compound & symmetry & case & method & remark & workfunction [eV] \\
\hline
FeB-type titanium monosilicide & - & (001) facet, 4.9 Å film & GGA-PBEsol & - & 4.53 \\
FeCoSeTe & Pmm2, no. 25 & sheet, 2 layers & rev-vdW-DF2 & doubtful & 4.02 \\